Computed values

According to transition-state theory on optB88-vdW//r2SCAN+rVV10, (cyclopentadienyl)tris(dimethylamido)hafnium adsorbed on low-cristobalite SiO₂(101) carrying 4.9 single (non-geminal) silanols per nm² (1.63 nm² surface unit cell, gas-phase pressure of 10 Pa) (remark: not checked against measurements) has a lg θ_eq for molecular adsorption at 250 °C, with no reactions considered of -4.1.
At the transition-state theory on ωB97M-V//r2SCAN+rVV10 level, the reaction Hf(NEtMe)4 → HfC12H32N4(H)* (in which the surface's O-H bond parts, with what it took from the surface in brackets; Hf(NEtMe)4 = tetrakis(ethylmethylamido)hafnium) at a full inhibitor layer of butanethiol (bound by BuSH + OH* → C4H9S* + H2O; 3.3 per nm²) on amorphous HfO₂ with 6.7 OH/nm² (1.19 nm² surface unit cell, gas-phase pressure of 10 Pa) (remark: not checked against measurements; from a constrained structure, not a true saddle; one patch of a glass that a learned potential made; the product can fall back, so it assumes a further step that takes 1 s; the top may be a constrained point on the way into the layer; with estimated vibrations) shows a base-10 logarithm of the per-site net rate in s⁻¹ at 250 °C, assuming no competing reactions of -1.8 and a base-10 logarithm of the per-site net rate in s⁻¹ at 350 °C, assuming no competing reactions of -4.4.
At the transition-state theory on rev-vdW-DF2//r2SCAN+rVV10 level, the reaction F* + MoOCl4 → Cl* + MoOFCl3 on (111) face of TiN with a complete fluorine adlayer in the bulk-continuation nitrogen sites (0.93 nm² surface unit cell, gas-phase pressure of 10 Pa) (remark: this method missed its lab check on sticking probabilities; a lower path may exist; a structure isn't fully relaxed; an upper limit; includes a rearrangement of the surface; its electronic state is in doubt; other bonds change too; the path was followed in a higher electronic state; the product isn't quite the equation's; the saddle may be that of another motion; with estimated vibrations) shows a base-10 logarithm of the per-site net rate in s⁻¹ at 150 °C, assuming no competing reactions of -1.1, a base-10 logarithm of the per-site net rate in s⁻¹ at 250 °C, assuming no competing reactions of -1.2, a base-10 logarithm of the per-site net rate in s⁻¹ at 350 °C, assuming no competing reactions of -1.2 and a base-10 logarithm of the per-site net rate in s⁻¹ at 450 °C, assuming no competing reactions of -1.1.
At the r2SCAN+rVV10 level, the reaction NiCp2 → C10H9Ni* + H* (by C-H scission; NiCp2 = bis(cyclopentadienyl)nickel) at a full inhibitor layer of aniline (bound by aniline → C6H6N* + ½ H2; 1.9 per nm²) on clean Ru(0001) (cell footprint 1.57 nm²) (remark: not checked against measurements; the top may be a constrained point on the way into the layer) shows an apparent barrier (transition state vs. separated reactants) of -0.62 eV and a change in transition-state energy on inhibition, inhibited minus uninhibited, most favourable site on each surface of 3.12 eV.
At the RPBE//r2SCAN+rVV10 level, the reaction Ru(EtCp)2 → Ru(EtCp)* + EtCp* (Ru(EtCp)2 = bis(ethylcyclopentadienyl)ruthenium) on clean Cu(110) (cell footprint 1.08 nm²) (remark: r2SCAN+rVV10 missed its lab check on barriers; crowded by its periodic images; the saddle covers only part of the step) shows an activation barrier relative to the adsorbed state of 1.85 eV.
According to rev-vdW-DF2//r2SCAN+rVV10, the reaction Hf(NMe2)4 → Hf(NMe2)3* + NMe2* (Hf(NMe2)4 = tetrakis(dimethylamido)hafnium) at a full inhibitor layer of (3-aminopropyl)triethoxysilane (bound by APTES → SiC7H18NO2* + C2H5O*; 1.3 per nm²) on clean W(110) (cell footprint 1.48 nm²) (remark: not checked against measurements; a product has no bond to the surface, and might desorb; the reference layer relaxed to a lower form) has an energy of the adsorbed products relative to the separated reactants of 0.98 eV.
According to optB88-vdW//r2SCAN+rVV10, the reaction O-H* + Ru(tmm)(CO)3 → O-Ru(CO)3(tmm·H)* (Ru(tmm)(CO)3 = tricarbonyl(trimethylenemethane)ruthenium) at a full inhibitor layer of butylphosphonic acid (bound by BuPO3H2 + OH* → PC4H10O3* + H2O; 3.4 per nm²), less one molecule per cell, on Mo native oxide, modeled as a-MoO₃ with 4.1 OH/nm² (cell footprint 1.46 nm²) (remark: not checked against measurements; from a constrained structure, not a true saddle; one patch of a glass that a learned potential made; the reference layer relaxed to a lower form) has an apparent barrier (transition state vs. separated reactants) of 0.71 eV and a change in transition-state energy on inhibition, inhibited minus uninhibited, most favourable site on each surface of 0.71 eV.